Simulation summary

crystal  symmetry  theory  average distance from the Zn site to its 6 nearest neighbors [angstrom]
Zn2C3  C2/m  r2SCAN  2.300
Pb2ZnSeS2  C2/c, monoclinic  PBEsol  2.681
Pb2ZnSn3Se6 (lead zinc tin selenide)  C2/m, monoclinic  r2SCAN  2.818